Computed values

Formula, System, Functional, Remark, "log₁₀ reaction probability per collision (100 °C, high-pressure limit)", "log₁₀ reaction probability per collision (200 °C, high-pressure limit)", "log₁₀ reaction probability per collision (300 °C, high-pressure limit)", "log₁₀ reaction probability per collision (400 °C, high-pressure limit)"
gas-phase reaction Si(CH3)(OH)3 + H2O → Si(OH)4 + CH4, -, transition-state theory with Eckart tunneling on ωB97M-V//ωB97X-D3(BJ), this method missed its lab check on rates, -27.6, -23.1, -20.2, -18.1
gas-phase reaction Ti(CH3O)2I2 + CH3OH → Ti(CH3O)3I + HI, -, transition-state theory with Eckart tunneling on ωB97M-V//ωB97X-D3(BJ), this method missed its lab check on rates, -5.0, -5.1, -5.2, -5.2
gas-phase protolysis SiH(N(CH3)2)3 + HI → SiHI(N(CH3)2)2 + HN(CH3)2, -, transition-state theory with Eckart tunneling on ωB97M-V//ωB97X-D3(BJ), "this method missed its lab check on rates; overstated, as the saddle lies below the reactants", -3.3, -3.6, -3.8, -4.0
gas-phase protolysis Ta((CH3)3CN)(N(CH3)2)3 + CH3CH(CH3)OH → Ta(CH3CH(CH3)O)((CH3)3CN)(N(CH3)2)2 + HN(CH3)2, -, transition-state theory with Eckart tunneling on ωB97M-V//ωB97X-D3(BJ), "this method missed its lab check on rates; overstated, as the saddle lies below the reactants", -2.8, -3.7, -4.3, -4.6
gas-phase abstraction Ir(cod)Cp + H → Ir(cyclo[CH2CH2CHCHCH2CHCHCH])Cp + H2, "cod: 1,5-cyclooctadiene", transition-state theory with Eckart tunneling on ωB97M-V//ωB97X-D3(BJ), not checked against measurements, -4.5, -4.0, -3.7, -3.5
gas-phase reaction SiI(CH3)3 + HI → SiI2(CH3)2 + CH4, -, transition-state theory with Eckart tunneling on ωB97M-V//ωB97X-D3(BJ), this method missed its lab check on rates, -25.7, -21.2, -18.2, -16.1
the gas-phase protolysis WO(OH)Cl3 + H2O → WO(OH)2Cl2 + HCl, -, transition-state theory with Eckart tunneling on ωB97M-V//ωB97X-D3(BJ), this method missed its lab check on rates, -4.9, -4.9, -4.9, -4.8
the gas-phase protolysis Ni(CH2CHCH2)2 + CH3SH → Ni(CH2CHCH2)(CH3S) + CH3CHCH2, -, transition-state theory with Eckart tunneling on ωB97M-V//ωB97X-D3(BJ), this method missed its lab check on rates, -10.4, -9.4, -8.7, -8.1